DFT results

## Mg-for-Si substitution at the (112)[1-10] symmetric tilt grain boundary in WSi<sub>2</sub> with the C11b structure, 1 solute atom per 0.82 nm²
r2SCAN results
remark: not checked against measurements; the solute relaxes over 1 Å off that site
segregation energy from a substitutional site in bulk WSi2 (negative if bound) (most stable site): -0.54 eV